First-principles data

MACE-MPA-0 (machine-learned potential) run on trigonal BaSr2Ti2SnO9 (No. 156) finished: elastic Debye temperature = 574.1 K
MACE-MPA-0 (machine-learned potential) run on monoclinic YScSi2O7 (No. 5) finished: elastic Debye temperature = 598.9 K
PET-OMat-S (machine-learned potential) run on tetragonal ordered Si0.75Ge0.25 (No. 115) finished: elastic Debye temperature = 514.3 K
MACE-MPA-0+D3(BJ) (machine-learned potential) run on monoclinic TiSiN2O (No. 9) (remark: doubtful: it relaxed to a cell whose proportions differ from the given one's by over 8%) finished: elastic Debye temperature = 580.4 K
PBEsol run on rhombohedral Li2TaNbO6 (No. 146) finished: elastic Debye temperature = 536.4 K
PET-MAD-S 1.6+D3(BJ) (machine-learned potential) run on monoclinic Ga3AlN2P2 (No. 8) finished: elastic Debye temperature = 534.4 K
EAM (force field) run on B2 TaMo finished: elastic Debye temperature = 327.6 K
optB88-vdW run on Ge4TeSe3 (R3m) finished: elastic Debye temperature = 231.2 K
r²SCAN run on Y2AlGaO6 (R3) finished: elastic Debye temperature = 587.2 K
PBE run on cubic Na4Br3F (No. 221) finished: elastic Debye temperature = 235.1 K
PET-MAD-S 1.6 (machine-learned potential) run on orthorhombic Hf3AlC (No. 63) finished: elastic Debye temperature = 358.8 K
PBEsol run on rhombohedral Ti2Pt2GeSi (No. 160) finished: elastic Debye temperature = 347.6 K
SevenNet-l3i5 (machine-learned potential) run on monoclinic Sc4AlGaN6 (No. 8) finished: elastic Debye temperature = 548.5 K
PET-OMat-S (machine-learned potential) run on monoclinic SnPbSi4C2Ge4 (No. 8) finished: elastic Debye temperature = 332.8 K
SevenNet-0 (machine-learned potential) run on monoclinic YInAlN3 (No. 8) finished: elastic Debye temperature = 420.2 K
PBEsol run on tetragonal MoNi (No. 123) finished: elastic Debye temperature = 453.7 K
SevenNet-0 (machine-learned potential) run on orthorhombic Ta2NbVO8 (No. 21) finished: elastic Debye temperature = 300.2 K
PBEsol run on tetragonal Li2CuVS4 (No. 111) finished: elastic Debye temperature = 225.5 K
SevenNet-0+D3(BJ) (machine-learned potential) run on Sc2GeSiO7 (Cm) finished: elastic Debye temperature = 561.3 K
PET-OMat-S (machine-learned potential) run on zinc-blende SiGe (F-43m) finished: elastic Debye temperature = 438.9 K
PET-MAD-S 1.6 (machine-learned potential) run on ZrSiC2 (Cm) finished: elastic Debye temperature = 502.4 K
PBEsol run on tetragonal Cs2FI (No. 127) finished: elastic Debye temperature = 116.7 K
GFN1-xTB (tight binding) run on CuAu-ordered Al0.5Ga0.5As (No. 115) finished: elastic Debye temperature = 296.3 K
PET-OMat-S (machine-learned potential) run on tetragonal Hf2Nb2C2PN (No. 139) finished: elastic Debye temperature = 512.6 K
r²SCAN run on monoclinic ordered Al0.75Ga0.25P (No. 6) finished: elastic Debye temperature = 520.7 K
PET-MAD-S 1.6 (machine-learned potential) run on monoclinic Ga3AlN3P (No. 8) finished: elastic Debye temperature = 582.1 K
PET-OMat-S (machine-learned potential) run on orthorhombic Co4SiV (No. 26) finished: elastic Debye temperature = 508.6 K
PET-OMAD-S (machine-learned potential) run on cubic InSb7 (No. 229) finished: elastic Debye temperature = 156.6 K
PBEsol run on monoclinic W6C5 (No. 12) finished: elastic Debye temperature = 541.7 K
rigid-ion Morse (force field) run on rhombohedral MgZn3Sn2O8 (No. 166) finished: elastic Debye temperature = 425.2 K
PBE run on monoclinic Ga3PAsSb (No. 8) finished: elastic Debye temperature = 317.7 K
PBEsol run on cubic Ba2ZrTiO6 (No. 225) finished: elastic Debye temperature = 574.5 K